{"compound": "magnesium yttrium sulfide MgY2S3", "space_group": "P-3m1", "system": "neutral Y interstitial, 24-atom supercell, elemental reference states", "method": "DFT (r2SCAN)", "E_form [eV]": 4.75}
{"compound": "magnesium hafnium tantalum nitride Mg3Hf2TaN6", "space_group": "C2/m", "system": "neutral interstitial O, 36-atom supercell, elemental reference states", "method": "DFT (r2SCAN)", "E_form [eV]": -0.25}
{"compound": "platinum silver bismuth oxide PtAgBi2O6", "space_group": "R3", "system": "neutral interstitial B, 30-atom supercell, elemental reference states", "method": "DFT (PBEsol)", "E_form [eV]": -3.81}
{"compound": "titanium tantalum niobium carbide TiTa2NbC3", "space_group": "R3m", "system": "neutral antisite Ti on the Ta sublattice (site 1 of 2), 28-atom supercell, elemental reference states", "method": "TPSS", "remark": "doubtful: it includes the strain energy of another functional's geometry", "E_form [eV]": -0.62}